Compound  Symmetry  Case  Functional  Remark  Result
GaIn3S2Te4  P1  -  DFT-PBEsol  -  conduction-band effective mass 0.15 m_0
BrCaCsI3K  Imm2  keeping the CsRbCaBrI3 lattice  hybrid DFT (HSE06)  without LO-TO splitting  maximum zone-center phonon frequency (no LO-TO splitting) 203 cm⁻¹
Nb2Mo2CN3  Pm  -  optB88-vdW  -  D(E) averaged from about 0.2 eV below to about 0.2 eV above EF 0.256 states/eV per atom
Ge3Pb4Sn  Cm  -  WC  -  D(E) averaged from about 0.2 eV below to about 0.2 eV above EF 0.506 states/eV per atom
CdHg3S5Zn  R3m  -  Stillinger-Weber (force field)  -  single-crystal elastic constant C44 25.94 GPa; ν_VRH 0.325; polycrystalline longitudinal elastic wave velocity vl 4.177 km/s; polycrystalline shear wave velocity 2.128 km/s; θD^el 246.5 K
CsS3V  C2221  -  hybrid DFT (HSE06)  without LO-TO splitting  maximum zone-center phonon frequency (no LO-TO splitting) 520 cm⁻¹
As3Be3H3MgZn2  R3  -  PET-OMat-S (machine-learned potential)  -  volume per atom 13.2 Å^3/atom
BaMgO6Se2  R-3  -  DFT-PBEsol  -  θD^el 321.8 K